Simulation summary

trigonal Rb2LiIrBr6 (P-3m1) was studied in LDA, where its calculated smallest direct gap equals 1.470 eV.
rhombohedral CsLuSSe (R3m) was studied in r2SCAN, where its calculated smallest direct gap equals 2.800 eV.
Within N12-SX, trigonal CsMgRhCl6 (P312) is found to have a calculated smallest direct gap of 3.761 eV.
Within HSE06, monoclinic HfGe3O8 (C2/m) is found to have a calculated smallest direct gap of 3.957 eV.